Calculations on AgSb<sub>2</sub> (silver antimonide) (#14) with r2SCAN+rVV10 yield a cell volume per atom of 29.2 Å^3/atom.

Calculations on CFNa<sub>3</sub>O<sub>3</sub> (#167) with r²SCAN yield a cell volume per atom of 11.2 Å^3/atom.